DFT results

Task: estimate the BLYP result for a Ga-for-Au substitution in PdAuO2 [P6_3/mmc, no. 194] (1 in 8).
Answer: density of states within about 0.4 eV of the Fermi energy 0.553 states/eV per atom

Q: What does PBEsol give for a Sb-for-Cu substitution in SrCu3O4 [Pm-3n, no. 223] (1 in 12)?
A: The density of states within about 0.4 eV of the Fermi energy is 0.418 states/eV per atom.

Q: What does vdW-DF-cx give for Br substituting for O (5-fold site) in LaVO3 [Pnma] (1 in 24) (remark: not the ground state)?
A: The density of states within about 0.4 eV of the Fermi energy is 0.461 states/eV per atom, the DOS spin polarization near EF is 89.16 %, the net spin magnetic moment per cell is 16.99 μ_B and the largest atomic spin magnetic moment is 1.816 μ_B.

Q: What does PBEsol give for neutral antisite Pt on the Ni sublattice (next to 1 Ge and 5 Si) in PtNi5GeSi5 [Pm, no. 6] (24-atom cell)?
A: The density of states within about 0.4 eV of the Fermi energy is 0.269 states/eV per atom.

Q: What does HSE06 give for Ca3Rh8In [Cm, no. 8]?
A: The density of states within about 0.4 eV of the Fermi energy is 0.629 states/eV per atom.

Task: estimate the r2SCAN+D3(BJ)-ATM result for Nb2Cu3Al [P6_3/mmc, no. 194].
Answer: density of states within about 0.4 eV of the Fermi energy 0.779 states/eV per atom, DOS spin polarization near EF -41.61 % and largest atomic spin magnetic moment 0.630 μ_B

Q: What does HISS give for Sc4SnSe3 [Cmmm, no. 65]?
A: The density of states within about 0.4 eV of the Fermi energy is 0.334 states/eV per atom.

Q: What does HSE06 give for neutral antisite Ga on the Cu sublattice (site 1 of 4) in Cu4GaTe5 [Cm, no. 8] (30-atom cell)?
A: The density of states within about 0.4 eV of the Fermi energy is 0.392 states/eV per atom.

Q: What does PBEsol give for a Zn-for-Pt substitution (next to 6 Te) in Pt2Te3 [C2/m, no. 12] (1 in 12)?
A: The density of states within about 0.4 eV of the Fermi energy is 0.382 states/eV per atom.

Q: What does PBEsol give for Ba2AgAu4Sb3 [C222, no. 21]?
A: The density of states within about 0.4 eV of the Fermi energy is 0.314 states/eV per atom.

Task: estimate the PBEsol result for a neutral vacancy on the O sublattice (site 4 of 4) in Ba3TaSn2O9 [P2/m, no. 10] (30-atom cell).
Answer: density of states within about 0.4 eV of the Fermi energy 0.009 states/eV per atom

Q: What does vdW-DF-C09 give for Nb3Se2 [I4/mmm, no. 139]?
A: The density of states within about 0.4 eV of the Fermi energy is 0.518 states/eV per atom.

Q: What does HISS give for a Zr-for-Ta substitution in ordered Ta0.5Nb0.5W [F-43m, no. 216] (25% Zr)?
A: The density of states within about 0.4 eV of the Fermi energy is 0.695 states/eV per atom.

Q: What does HSE06 give for Ru3Ni2Cu [C2, no. 5]?
A: The density of states within about 0.4 eV of the Fermi energy is 0.798 states/eV per atom.

Task: estimate the HSE06 result for a Ni-for-Cu substitution in PuCu2Si2 [I4/mmm, no. 139] (1 in 10) (remark: not the ground state).
Answer: density of states within about 0.4 eV of the Fermi energy 0.234 states/eV per atom, DOS spin polarization near EF 4.32 %, net spin magnetic moment per cell 24.99 μ_B and largest atomic spin magnetic moment 4.744 μ_B

Q: What does r2SCAN give for NbW4CrN6 [P-6m2, no. 187] (remark: not the ground state)?
A: The density of states within about 0.4 eV of the Fermi energy is 0.447 states/eV per atom, the DOS spin polarization near EF is 3.97 % and the largest atomic spin magnetic moment is 3.029 μ_B.